{"compound": "Ga2 In2 Mg7", "space_group": "C2/m", "system": "lead on the indium site, sublattice concentration 1/6", "method": "MS0", "remark": "doubtful: it includes the strain energy of another functional's geometry", "substitution energy [eV]": 0.02}
{"compound": "L10 AuCu", "space_group": "P4/mmm", "system": "(101) surface, 6.6 Å film", "method": "r2SCAN+SOC", "calculated band gap [eV]": 0.00}
{"compound": "In3 Ni1(100)", "space_group": "P4_2/mnm", "system": "t_film = 6.8 Å", "method": "DFT-PBEsol", "density of states within about 0.2 eV of the Fermi level [states/eV per atom]": 0.718}
{"compound": "Co1 Pt2", "space_group": "Cmcm", "method": "DFT-r2SCAN", "net moment [μB per atom]": 0.89}
{"compound": "Co4 Ni1", "space_group": "I4/m", "method": "PET-OMat-S (machine-learned potential)", "bulk modulus [GPa]": 169}
{"compound": "RuRhTe4", "space_group": "P21/c", "system": "(001) surface, 12.8 Å film", "method": "r2SCAN+rVV10", "remark": "doubtful: it includes the strain energy of another functional's geometry", "surface energy [J/m²]": 0.84}
{"compound": "Al3 Nb1 Ni2(110)", "space_group": "P4/mmm", "system": "t_film = 6.0 Å", "method": "TM", "work function [eV]": 4.56}
{"compound": "A15 niobium-germanium", "system": "sodium on the germanium site, sublattice concentration 1/8", "method": "DFT-HSE06", "density of states within about 0.4 eV of the Fermi level [states/eV per atom]": 0.785}
{"compound": "As1 In4 N3(11-20)", "space_group": "P3m1", "system": "t_film = 7.3 Å", "method": "N12", "electron affinity [eV]": 4.32}
{"compound": "C5 Hf1 Y4", "space_group": "I4/m", "method": "GAM", "energy of formation [eV per atom]": 0.42}
{"compound": "Cl6 Cs1 Sn1 Y1(11-20)", "space_group": "P312", "system": "t_film = 14.3 Å", "method": "MGGAC", "electron affinity [eV]": 2.42}
{"compound": "Au3InSnBi", "space_group": "R3", "system": "neutral Bi interstitial, 24-atom cell", "method": "r2SCAN+D3(BJ)-ATM", "remark": "doubtful: the cells may differ in a second way, such as a distortion that only some of them made, so their differences needn't come from the stated change", "density of states within about 0.4 eV of the Fermi level [states/eV per atom]": 0.374}
{"compound": "ordered Cd0.6Zn0.4Se0.2Te0.1S0.7", "space_group": "Pm", "method": "MACE-MPA-0 (machine-learned potential)", "shear modulus (Hill average) [GPa]": 16.25, "Young's modulus (Hill average) [GPa]": 43.79, "highest zone-centre vibration of the computed cell [cm⁻¹]": 296.5, "energy of mixing from Cd3Zn2SeTe4 and Cd3Zn2SeS4 in the R3m structure [meV/atom]": 27.55, "Poisson's ratio (Hill average)": 0.348, "longitudinal speed of sound in a polycrystal [km/s]": 3.836}
{"compound": "Hf1 In2 O7 Si1", "space_group": "Cm", "method": "HISS", "calculated smallest direct gap [eV]": 5.400, "hole mass (harmonic mean over directions) [m_e]": 2.491}
{"compound": "Ag3 Cu1 P4 Se4", "space_group": "Pm", "method": "DFT-r2SCAN", "energy of mixing from CuPSe and AgPSe in the Pnma structure [meV/atom]": 8.377}
{"compound": "ordered Mg0.625Zn0.375O", "space_group": "I4/mmm", "system": "copper on the magnesium site (site 2 of 2), sublattice concentration 1/10", "method": "HISS", "remark": "doubtful", "calculated widest gap near the Fermi level [eV]": 4.098}
{"compound": "Al6 Fe1 Zn2", "space_group": "P31m", "system": "magnesium on the zinc site, sublattice concentration 1/12", "method": "DFT-r2SCAN", "substitution energy [eV]": 0.86}
{"compound": "Ca1 I6 Sr2", "space_group": "C2/m", "system": "2D sheet, 2-layer", "method": "HSE06+D3", "cleavage energy [J/m²]": 0.11}
{"compound": "Ir1 O4 Ru1", "space_group": "I4_1md", "method": "optPBE-vdW", "remark": "doubtful: it includes the strain energy of another functional's geometry", "energy of formation [eV per atom]": -1.11}
{"compound": "Mg1 O4 Os1", "system": "film, in (010) orientation,, ~13 Å thick ({110} of the parent tetragonal lattice), outermost O replaced by Se", "method": "DFT-PBEsol", "work function [eV]": 5.05}
{"compound": "chalcopyrite CuBSe2", "space_group": "I-42d", "system": "titanium on the copper site, sublattice concentration 1/8", "method": "DFT-PBEsol", "net spin moment of the cell [μB]": 2.925, "largest spin moment on one atom [μB]": 1.560}
{"compound": "ordered Sn0.25Si0.75AsS", "space_group": "P1", "method": "DFT (LDA)", "remark": "doubtful: it includes the strain energy of another functional's geometry", "energy of mixing from SiAsS and SnAsS in the P-1 structure [meV/atom]": 9.727}
{"compound": "ZrPt2Se4Te2", "space_group": "P3m1", "method": "rVV10", "density of states within about 0.4 eV of the Fermi level [states/eV per atom]": 0.297}
{"compound": "Fe3 Pd4 Ru1 Sc8", "space_group": "I4/mmm", "method": "SevenNet-0 (machine-learned potential)", "transverse speed of sound in a polycrystal [km/s]": 1.583, "elastic Debye temperature [K]": 209.8}
{"compound": "PdCuBr6", "space_group": "C2/m", "system": "sheet, 2 layers", "method": "r2SCAN+D3(BJ)", "cleavage energy [J/m²]": 0.26}
{"compound": "TlHF2", "space_group": "I4/mcm", "method": "DFT-PBEsol", "hole mass (harmonic mean over directions) [m_e]": 1.085, "shear modulus (Hill average) [GPa]": 8.11, "Young's modulus (Hill average) [GPa]": 22.42, "elastic constant C11 [GPa]": 43.85, "elastic constant C12 [GPa]": 26.95}
{"compound": "Co19 Fe2 Pd9", "space_group": "P-62m", "system": "pair in the middle configuration", "method": "CHGNet 0.3.0 (machine-learned potential)", "interaction energy of the pair (negative for attraction) [eV]": 0.004}
{"compound": "Rh2CoSb", "space_group": "I4/mmm", "system": "Cu substituting for Co, 1 in 8", "method": "optPBE-vdW", "density of states within about 0.4 eV of the Fermi level [states/eV per atom]": 0.742, "spin polarisation near the Fermi level [%]": -37.30, "net spin moment of the cell [μB]": 13.75, "largest spin moment on one atom [μB]": 1.625}
{"compound": "chalcopyrite copper indium telluride", "system": "titanium on the indium site, sublattice concentration 1/10", "method": "DFT-PBEsol", "substitution energy [eV]": 0.16}
{"compound": "LaFeSnN", "space_group": "P4/nmm", "method": "SOGGA", "density of states within about 0.4 eV of the Fermi level [states/eV per atom]": 0.443, "spin polarisation near the Fermi level [%]": -19.75, "largest spin moment on one atom [μB]": 2.212}
{"compound": "BeTe", "space_group": "F-43m", "expt.": "band gap 2.8 eV (indirect)", "method": "SCAN+rVV10", "calculated band gap [eV]": 2.19}
{"compound": "Ba1 Ga1 Zn1", "space_group": "P6_3/mmc", "system": "cesium on the barium site, sublattice concentration 1/8", "method": "DFT-r2SCAN", "substitution energy [eV]": 1.77}